Computed values

Q: What does rev-vdW-DF2 give for ZrTaSe2Te2 in P-6m2 (on the lattice of WTaSe2Te2)?
A: The density of states within about 0.2 eV of the Fermi level is 0.901 states/eV per atom.

Q: What does DFT-r2SCAN give for TiVWGe6 in #3 (+2.4% [010] uniaxial strain)?
A: The density of states within about 0.2 eV of the Fermi level is 0.455 states/eV per atom.

Task: estimate the DFT-PBEsol result for AlP in #194.
Answer: density of states within about 0.2 eV of the Fermi level 0.163 states/eV per atom, mean Fermi velocity 4.268 10⁵ m/s and energy relative to the zinc blende structure 260.1 meV/atom

Q: What does RPBE give for MnCoPd3Fe3 in Pmm2?
A: The density of states within about 0.2 eV of the Fermi level is 0.857 states/eV per atom, the spin polarisation near the Fermi level is -66.77 % and the largest spin moment on one atom is 3.714 μB.

Task: estimate the DFT-PBEsol result for TiMoN2 in #194.
Answer: density of states within about 0.2 eV of the Fermi level 0.599 states/eV per atom

Task: estimate the WC result for PtPd4CoSi3 in #6.
Answer: density of states within about 0.2 eV of the Fermi level 0.457 states/eV per atom, spin polarisation near the Fermi level -41.55 % and largest spin moment on one atom 0.885 μB

Q: What does WC give for Cr3Ge in #65?
A: The density of states within about 0.2 eV of the Fermi level is 0.880 states/eV per atom and the mean Fermi velocity is 3.140 10⁵ m/s.

Task: estimate the rev-vdW-DF2 result for Pb3Si5 in #156 (strained +1.5% in shear between [11-20] and [1-100]).
Answer: density of states within about 0.2 eV of the Fermi level 0.263 states/eV per atom, energy relative to the unstrained cell 0.598 meV/atom and shear stress 0.424 GPa

Q: What does DFT-r2SCAN give for L1₂-ordered AgPt3 (-4.5% [001] uniaxial strain)?
A: The density of states within about 0.2 eV of the Fermi level is 0.842 states/eV per atom, the mean Fermi velocity is 4.394 10⁵ m/s, the energy relative to the unstrained cell is 9.867 meV/atom and the uniaxial stress, positive in tension is -4.045 GPa.

Q: What does DFT-r2SCAN give for MoHfP2 in #164 (+3.6% strain along [11-20], no Poisson relaxation)?
A: The density of states within about 0.2 eV of the Fermi level is 0.421 states/eV per atom.

Task: estimate the LAK result for TaW in Cmmm (+1.2% biaxial strain in the (001) plane).
Answer: density of states within about 0.2 eV of the Fermi level 0.728 states/eV per atom, mean Fermi velocity 6.190 10⁵ m/s, energy relative to the unstrained cell 5.238 meV/atom and mean in-plane stress, positive in tension 4.059 GPa

Task: estimate the DFT-PBEsol result for VTiGe2Si2 in #22.
Answer: density of states within about 0.2 eV of the Fermi level 0.352 states/eV per atom

Q: What does DFT-PBE give for CuPtInPb in #216 (same cell size and shape as LiPtInPb)?
A: The density of states within about 0.2 eV of the Fermi level is 0.531 states/eV per atom and the mean Fermi velocity is 7.730 10⁵ m/s.

Task: estimate the DFT-r2SCAN result for Pb2TiRuO6 in #25.
Answer: density of states within about 0.2 eV of the Fermi level 0.139 states/eV per atom, spin polarisation near the Fermi level -79.12 % and largest spin moment on one atom 1.413 μB

Q: What does DFT (LDA) give for Ge9C in #8?
A: The density of states within about 0.2 eV of the Fermi level is 0.069 states/eV per atom.

Task: estimate the DFT (LDA) result for Zr3Ag3Sn2 in P4mm.
Answer: density of states within about 0.2 eV of the Fermi level 0.421 states/eV per atom